DFT results

HSE06 on r²SCAN geometries run on amorphous InGaZnO4 of low density (4.75 g/cm³), O atom (bonded to 1 In and 2 Zn; 3.65 Å from the defect) at interstitial H (charge -1; as H on metal; nearest metals In at 1.8 Å, Ga at 2.8 Å, In at 3.1 Å, In at 3.1 Å and Zn at 3.2 Å) (remark: such values missed their lab check; a learned potential made the glass; usually not the lowest form at this charge) finished: ¹⁷O quadrupolar coupling constant C_Q = 5.79 MHz